Computed values

Measurements on unstrained V2O3 (R-3c) find an ordered moment of 1.2 μB (for V). With r²SCAN, we obtain for corundum V2O3 [R-3c] (-3% biaxial strain in the (10-10) plane) (remark: doubtful: the cells may be in different spin or electronic states, so their differences needn't come from the stated change) a density of states within about 0.2 eV of the Fermi energy of 0.420 states/eV per atom, a spin polarization near EF of 60.88 % and a largest on-site spin moment of 1.860 μB.
With MS2, we obtain for ordered Hf₀.₂₅Ti₀.₇₅Si [Pm] a density of states within about 0.4 eV of the Fermi energy of 0.352 states/eV per atom.
With GGA-PBEsol, we obtain for a free-standing 2D crystal of ordered SnSe₀.₅Te₀.₅ (strained +2% along both in-plane axes) (remark: doubtful: the k-points may have missed a band edge, or a crossing of bands) a conduction band minimum below the vacuum level of 3.6 eV.
With GGA-PBE, we obtain for InGa2AlO6 [Cm] (+1.6% biaxial strain in the (001) plane) a ΔE vs. the undeformed cell of 3.919 meV/atom and an average in-plane normal stress (+ tensile, − compressive) of 3.675 GPa.
With PBE+D3(BJ), we obtain for SSeW [Cm] a unit-cell parameter a of 12.68 angstrom, a b-axis length of 3.220 angstrom, a c-axis lattice parameter of 5.572 angstrom, a theoretical density of 8.723 g/cm3, an avg. NN distance rNN of 2.447 angstrom and an angle between the a and c axes of the conventional cell of 99.17 deg.
Calculations on Mn2Fe2PtNi3 [Amm2] with GGA-PBE (remark: doubtful: it includes the strain energy of another functional's geometry) yield a formation energy from the elements of -0.1 eV atom⁻¹.
Calculations on rock-salt titanium mononitride [Fm3̄m] ((001) biaxial strain, ε = +1.5%) with MEAM (force field) yield a lowest Γ-point phonon frequency excluding acoustic modes (imaginary reported as negative) of 415.8 cm-1.
With GGA-PBEsol, we obtain for Ga4AsSb3 [R3m] (+4.5% biaxial strain in the (0001) plane) a V/N of 29 A^3/atom.
With LDA, we obtain for Cu₂NiZn [P4/mmm] a lowest Γ-point phonon frequency excluding acoustic modes (imaginary reported as negative) of 174.7 cm-1.
Calculations on InMo₄Se₈ [F4̄3m] (-1.5% strain applied along the [110] axis) with GGA-PBE (remark: doubtful: the cells may differ in a second way, such as a distortion that only some of them made, so their differences needn't come from the stated change) yield a largest on-site spin moment of 0.169 μB.
With GGA-PBE, we obtain for Hf3ZrO8 [P-4m2] (-2% biaxial strain in the (100) plane) (remark: doubtful) a hole effective mass mh* harmonically averaged over directions of 1.566 m0.
Calculations on Ga₄In₄S₃Se₅ [P3m1] ([11̄00], [0001] shear strain component = +6.75%) with HSE06@PBE (remark: doubtful: the cell's symmetry or starting geometry may have kept it from a lower structure) yield a calculated Eg of 1.2 eV.
Calculations on HfNi₂Si₂ [I4/mmm] with r²SCAN yield a density of states within about 0.2 eV of the Fermi energy of 0.492 states/eV per atom.
Calculations on B₂MnNiP₂ [Pm] ((010) biaxial strain, ε = -1.2%) with GGA-PBEsol yield a net spin moment of 0.3 μ_B/atom.
Calculations on As₂CaMg₂ [P3̄m1] (+1.6% (0001) biaxial strain, out-of-plane dimension fixed) with GGA-PBEsol yield a ΔE vs. the undeformed cell of 4.933 meV/atom and an average in-plane normal stress (+ tensile, − compressive) of 2.122 GPa.
With GGA-PBE, we obtain for Hf₄O₇S [P1] (+1% strain applied along the [010] axis) (remark: doubtful) a me* of 1.61 m0.